WMoTe4 in Cmm2, sheet, 2 layers | r2SCAN+rVV10 | E_vac − E_VBM 5.0 eV
MgZn7O8 in C2, neutral Zn vacancy (site 1 of 4), 32-atom cell, from the pure elements | PBEsol | E_form 5.7 eV
Ga2SeS in #8 | HSE06+D3 | calculated smallest valence-to-conduction band gap at the same k-point 2.452 eV
RbCuTe3 in #15, Zn_Cu center, substituted fraction x = 1/6 | r2SCAN | a-axis length 7.988 angstrom | unit-cell edge length b 10.70 angstrom | c 7.956 angstrom | average distance from the dopant site to its 5 nearest neighbors 2.750 angstrom | volumetric strain based on volume per atom 1.515 %
Ba3SnCl2, (010)-cut slab, approximately 10 Å thick, indexed in the ordered unit cell, with Pb on the outermost Ba sites | v2-sregTM | density of states within about 0.2 eV of the Fermi energy 0.302 states/eV per atom
WMo2SnS8 in P3m1 | r2SCAN+rVV10 | density of states within about 0.4 eV of the Fermi energy 0.049 states/eV per atom
Zn4STeSe2 in #6 | HSE06 (remark: doubtful: it includes the strain energy of another functional's geometry) | energy relative to the composition-weighted average of Zn4STe3 and Zn4SSe3 in their R3m forms 12.47 meV per atom
Pb2Sn4Se5Te in #156, neutral Pb_i center, supercell size: 36 atoms, reference: pure elements | r2SCAN-L (remark: doubtful: it includes the strain energy of another functional's geometry) | E_form 1.8 eV
TaTi3C4 in #221, neutral V_C center (next to 6 Ti), supercell size: 32 atoms, reference: pure elements | HSE06 (remark: doubtful: it includes the strain energy of another functional's geometry) | E_form 0.7 eV
CrS2 in #160, two-dimensional (2D) nanosheet, 2-layer | rMGGAC | electron effective mass 0.87 m_0
Zr3CoGe2 in #62 | r2SCAN | formation energy per atom -0.7 eV per atom
Nb2CrMo3 in R-3m | PET-OMat-S (machine-learned potential) | isotropic aggregate VS 2.195 km/s | θD from elastic constants 291.0 K
ScFe2SnO6 in #146, Bi_Sn center, substituted fraction x = 1/4 | r2SCAN (remark: doubtful) | density of states within about 0.4 eV of the Fermi energy 0.338 states/eV per atom | total magnetic moment per cell 0.459 μ_B
V3Mo2Cr4 in #164 | PBEsol | minimum optical phonon frequency ω_min at the Γ point (imaginary modes negative) 159.3 cm⁻¹
(0 1 0) FeSbSe surface in #14, 12.1 Å thin film | HISS | E_vac − E_VBM 5.0 eV
Fe4Ir4Mn4AlGa3 in #215 | MACE-MPA-0 (machine-learned potential) | formation energy per atom -0.2 eV per atom